First-principles data

[r2SCAN] amorphous-phase InGaZnO4, O atom (bonded to 1 In and 2 Zn at 1.87 to 2.04 Å), quenched, defect-free, sample ID 7 (remark: such values missed their lab check; a learned potential made the glass; the sign means little, as η is near 1): ¹⁷O quadrupolar coupling constant C_Q = -3.14 MHz, EFG asymmetry parameter η = 0.97